Simulation summary

At the HSE06 level, C11H13NO (No. 4) shows a calculated Eg of 4.19 eV.